First-principles data

C6H10N4O8S2Zn (P-1, No. 2) was studied in r2SCAN+rVV10, where its electron effective mass me* at 13° to [10−1] equals 3.9 m₀ and its effective mass of electrons at an angle of 19° to the crystallographic a axis equals 7.2 m₀.
C7H15N3O6 (P1, No. 1) was studied in r2SCAN+rVV10, where its electron effective mass me* at 10° to [011] equals 3.1 m₀, its electron mass in a direction 26° away from the perpendicular to the b–c plane equals 15 m₀ and its electron effective mass me* at 7° to [1−11] equals 38 m₀.
Within r2SCAN+rVV10, Cl7Nb3S (P3m1, No. 156) is found to have an electron effective mass in the ab plane of 6.5 m₀ and a me* along c of 1.8 m₀.
Within r2SCAN+rVV10, C14H12Ag2N8S2 (Aea2, No. 41) is found to have an electron effective mass along a of 1.7 m₀, a me* along c of 8.2 m₀ and a conduction-band effective mass along b of 39 m₀.